Crystal, Case, Theory, Remark, "Change in transition-state energy from the clean surface, with both energies relative to the gas [eV]"
reaction Ru(EtCp)2* → Ru(EtCp)* + (EtCp)* on Ru(0001) precovered with 10.1 H per nm², 1.59 nm² surface supercell, optB88-vdW//rev-vdW-DF2, the same calculation in rev-vdW-DF2 missed its lab check on clean surfaces' barriers; the search may have missed a lower arrangement of the layer; the clean surface's value is doubtful; DFT didn't follow the whole path, 0.05